Simulation summary

Within r²SCAN, TiWS2Te2 in P-6m2, #187 (+2% uniaxial strain along [11-20], other dimensions held) is found to have a largest local magnetic moment (spin contribution) of 0.101 μ_B.

Within PET-OMAD-S (machine-learned potential), Sr2WO5 in C2/c, #15 (+2.4% biaxial strain in the (001) plane, other dimensions held) is found to have a highest phonon frequency at q = 0 for the cell used in the calculation of 907.5 cm^-1, a total energy per atom referenced to zero strain of 8.142 meV per atom and a mean in-plane stress σ∥ (positive = tensile) of 3.241 GPa.

NbPd5Zn in P4/mmm was studied in PBEsol, where its ρ(300 K) equals 7.4 uOhm cm.

CuAg in Pmmn, #59 was studied in PET-OMat-S (machine-learned potential), where its frequency of the lowest Γ-point optical mode (negative values denote imaginary frequencies) equals 63.95 cm^-1.

tetragonal perovskite SnTiO3 was studied in r²SCAN, where its highest phonon frequency at q = 0 for the cell used in the calculation equals 861.9 cm^-1.

Within AM05, TiVW2N4 in Amm2 is found to have a V/N of 9.4 Å^3/atom.

SrO in P6_3mc, #186 (on the lattice of BaO) was studied in WC, where its computed energy gap equals 2.06 eV. Experimentally, unstrained SrO (phase not stated) has a band gap of 5.7 eV (indirect, approximate).

CsRbSrS2O8 in R3m, #160 was studied in PBEsol, where its frequency of the lowest Γ-point optical mode (negative values denote imaginary frequencies) equals -55.78 cm^-1, its relative permittivity εr (electronic contribution, averaged over directions) equals 2.690, its long-wavelength index of refraction (isotropic average) equals 1.640 and its birefringence Δn (ne − no) equals -0.019.

Within PBEsol, Mn4CP in I422, #97 is found to have a DOS within ~0.2 eV of EF of 1.045 states/eV per atom, a spin polarization near the Fermi level of 21.79 %, a Hill shear modulus of 86.89 GPa, a polycrystalline Young's modulus (Hill) of 237.6 GPa, a C11 of 406.9 GPa and a C12 of 264.3 GPa.

Within r²SCAN, Mg5TiGa2 in C222 is found to have a magnetic moment of 0.23 μB/atom.

Hf3S3Se2Te in R3 was studied in HSE06+D3(BJ), where its computed energy gap equals 0.87 eV.

ScTiIrGa in P4mm, #99 was studied in PBEsol, where its formation energy from the elements equals -0.72 eV/atom.